formula & symmetry & case & method & result \\
\hline
ZnGa$_{8}$Al$_{2}$ & P4/mmm, No. 123 & neutral Ga vacancy (site 2 of 3), supercell size: 33 atoms & DFT-r2SCAN & N(E) within ~0.4 eV of E$_{F}$ 0.363 states/eV per atom \\
RhAuSn$_{2}$ & P$\bar{3}$m1, No. 164 & Ru substitutional on Rh, on 1 of 9 sublattice sites & DFT-r2SCAN & N(E) within ~0.4 eV of E$_{F}$ 0.449 states/eV per atom \\
V$_{6}$RhPt & Pm$\bar{3}$, No. 200 & Co substitutional on Rh, on 1 of 4 sublattice sites & DFT-r2SCAN & N(E) within ~0.4 eV of E$_{F}$ 1.070 states/eV per atom \\
CdHg$_{2}$Te$_{3}$ & F222, No. 22 & Li substitutional on Hg, on 1 of 10 sublattice sites & DFT-PBEsol & N(E) within ~0.4 eV of E$_{F}$ 0.348 states/eV per atom \\
NbNi2Al & P4/mmm & - & DFT (LDA) & N(E) within ~0.4 eV of E$_{F}$ 0.650 states/eV per atom \\
C11b Ti$_{2}$Pd & - & As substitutional on Ti, on 1 of 18 sublattice sites & HSEsol & N(E) within ~0.4 eV of E$_{F}$ 0.521 states/eV per atom \\
Hf$_{5}$IrGa$_{2}$ & Fmmm, No. 69 & neutral Ir vacancy, supercell size: 32 atoms & DFT-HSE06 & N(E) within ~0.4 eV of E$_{F}$ 0.708 states/eV per atom \\
Ti$_{2}$Ru$_{3}$Ni$_{2}$Al$_{3}$ & P4mm, No. 99 & Pd substitutional on Ni (next to 4 Al, 4 Ni, 2 Ru and 4 Ti), on 1 of 8 sublattice sites & DFT-r2SCAN & N(E) within ~0.4 eV of E$_{F}$ 0.360 states/eV per atom \\
Hf$_{6}$ZrCN$_{6}$ & Cm, No. 8 & P substitutional on N (site 2 of 6), on 1 of 18 sublattice sites & DFT-PBEsol & N(E) within ~0.4 eV of E$_{F}$ 0.281 states/eV per atom \\
Fe$_{14}$AlSi & P4/mmm, No. 123 & - & DFT (LDA) & N(E) within ~0.4 eV of E$_{F}$ 1.072 states/eV per atom; spin polarisation near the Fermi level 1.01 %; largest atomic spin magnetic moment 2.335 μ_B \\
Sr$_{3}$Pt & P312, No. 149 & Ag substitutional on Pt, on 1 of 6 sublattice sites & DFT-HSE06 & N(E) within ~0.4 eV of E$_{F}$ 0.572 states/eV per atom \\
MoP & P3m1 & Ge substituting for Mo, 1 in 18 & r2SCAN+SOC & N(E) within ~0.4 eV of E$_{F}$ 0.412 states/eV per atom \\